Ag<sub>2</sub>Ra (space group Fd-3m, no. 227) | anisotropic Eliashberg theory in PBEsol | T<sub>c</sub> obtained by solving the anisotropic Eliashberg equations 0.0 K
TaSb2 (space group C2/m) | r2SCAN meta-GGA | formation energy -0.18 eV/atom